Q: What does DFT (PBE) give for bct5 silicon?
A: The volumetric mass density is 2.65 g/cm³, the energy above the lowest-energy combination of other phases is 286 meV atom⁻¹, the cohesive energy of the solid is 4.27 eV/atom and the DOS at the Fermi level is 0.32 per eV per atom.
As measured, Si (Fd-3m) has a cohesive energy of 456 kJ/mol (heat of atomization). As measured, Si (cubic, Fd-3m) has a density of 2.33 g/cm³ (298 K).

Q: What does r2SCAN meta-GGA give for ErK3O3 (space group C2/m, No. 12)?
A: The volumetric mass density is 3.75 g/cm³ and the energy above the lowest-energy combination of other phases is 101 meV atom⁻¹.

Q: What does r2SCAN meta-GGA give for UBaRa2O6 (space group P1, No. 1)?
A: The volumetric mass density is 7.26 g/cm³ and the cohesive energy of the solid is 5.93 eV/atom.

Q: What does DFT (PBE) give for Ru3Sr2O10 (space group C2/m, No. 12)?
A: The volumetric mass density is 5.14 g/cm³, the energy above the lowest-energy combination of other phases is 43 meV atom⁻¹ and the cohesive energy of the solid is 5.14 eV/atom.

Q: What does r2SCAN meta-GGA give for YLi3Cl6 (space group P-31m, No. 162)?
A: The volumetric mass density is 2.34 g/cm³, the energy above the lowest-energy combination of other phases is 56 meV atom⁻¹ and the cohesive energy of the solid is 3.90 eV/atom.

Task: estimate the r2SCAN+rVV10 result for BiY3S6 (space group C2/m, No. 12).
Answer: volumetric mass density 4.26 g/cm³, energy above the lowest-energy combination of other phases 117 meV atom⁻¹ and cohesive energy of the solid 5.22 eV/atom

Task: estimate the r2SCAN meta-GGA result for Ca2Pt9B6 (space group P6/mmm).
Answer: volumetric mass density 12.37 g/cm³, cohesive energy of the solid 5.91 eV/atom and DOS at the Fermi level 0.23 per eV per atom

Q: What does DFT (PBE) give for AlAgI4 (space group I-4, No. 82)?
A: The volumetric mass density is 3.96 g/cm³, the energy above the lowest-energy combination of other phases is -32 meV atom⁻¹ and the cohesive energy of the solid is 2.44 eV/atom.

Q: What does r2SCANh give for MgCdSn (space group F-43m)?
A: The volumetric mass density is 5.48 g/cm³.

Task: estimate the r2SCAN meta-GGA result for LiGaC2O6 (space group R-3, No. 148).
Answer: volumetric mass density 3.64 g/cm³ and cohesive energy of the solid 5.45 eV/atom

Q: What does r2SCAN meta-GGA give for ThCr2Si2-type Co2SrSi2 (space group I4/mmm, No. 139)?
A: The volumetric mass density is 5.26 g/cm³, the cohesive energy of the solid is 4.57 eV/atom and the DOS at the Fermi level is 0.32 per eV per atom.

Q: What does r2SCAN+rVV10 give for thallium gallium telluride (space group I4/mcm, No. 140)?
A: The volumetric mass density is 7.18 g/cm³, the energy above the lowest-energy combination of other phases is -75 meV atom⁻¹ and the cohesive energy of the solid is 3.04 eV/atom.